Computed values

Q: What does derived from HSE06, and from the study of self-trapping (r²SCAN+rVV10, with the carrier's self-interaction removed), with any spin-orbit correction give for Ga3RbF8 (P4/nmm)?
A: The theoretical separation of the self-trapped hole level from the CBM (any SOC correction included in the gap) is 1.56 eV.

Task: estimate the derived from HSE06, and from the study of self-trapping (r²SCAN, with the carrier's self-interaction removed), with any spin-orbit correction result for Ba6Ga10Al2O25 (P1).
Answer: theoretical separation of the self-trapped hole level from the CBM (any SOC correction included in the gap) 1.81 eV

Q: What does derived from HSE06, and from the study of self-trapping (r²SCAN+rVV10, with the carrier's self-interaction removed), with any spin-orbit correction give for Cs6SbTe5O11F7 (P-1)?
A: The theoretical separation of the self-trapped hole level from the CBM (any SOC correction included in the gap) is 2.37 eV.

Q: What does derived from HSE06, and from the study of self-trapping (r²SCAN, with the carrier's self-interaction removed), with any spin-orbit correction give for Mo2Zn3O9 (P2_1/m)?
A: The theoretical separation of the self-trapped hole level from the CBM (any SOC correction included in the gap) is 3.57 eV.

Task: estimate the derived from HSE06, and from the study of self-trapping (r²SCAN, with the carrier's self-interaction removed), with any spin-orbit correction result for Ta3NdO9 (P2_1/m) (remark: 4f levels left out).
Answer: theoretical separation of the self-trapped hole level from the CBM (any SOC correction included in the gap) 2.29 eV

Q: What does derived from HSE06+D3, and from the study of self-trapping (r²SCAN, with the carrier's self-interaction removed), with any spin-orbit correction give for Rb2NO2Br (Amm2)?
A: The theoretical separation of the self-trapped hole level from the CBM (any SOC correction included in the gap) is 1.32 eV.

Task: estimate the derived from HSE06, and from the study of self-trapping (r²SCAN, with the carrier's self-interaction removed), with any spin-orbit correction result for BiMgO3 (R3).
Answer: theoretical separation of the self-trapped hole level from the CBM (any SOC correction included in the gap) 0.94 eV